DFT results

[PBEsol (partly with r2SCAN force constants) + T-matrix and Boltzmann transport] 4H-SiC, Ge_C defect, 4H, C(h) site, neutral defects at 1×10²⁰ cm⁻³, directionally averaged (remark: the same calculation in r2SCAN missed its lab check): lattice thermal conductivity κL at 300 K in the mass-only approximation for defect scattering = 192 W/m·K, lattice thermal conductivity κL at 300 K including only the force-constant perturbation of the defect = 289 W/m·K
[PBEsol (partly with r2SCAN force constants) + T-matrix and Boltzmann transport] wurtzite AlN in P63mc, Ti on Al's site, charge +1, no free-carrier scattering, averaged over directions (remark: the same calculation in r2SCAN missed its lab check on dopants that give free carriers; the defect's scattering is probably a little low): phonon thermal conductivity at 300 K and a defect density of 1 × 10¹⁷ cm⁻³ = 312 W/m·K, κph (T = 300 K, n_def = 1 × 10¹⁸ cm⁻³) = 310 W/m·K, lattice thermal conductivity at 300 K for a defect concentration of 1 × 10¹⁹ cm⁻³ = 293 W/m·K, kph (300 K, defect conc. 1e20 cm⁻³) = 210 W/m·K, κL at 300 K with 1 × 10²¹ defects/cm³ = 88.4 W/m·K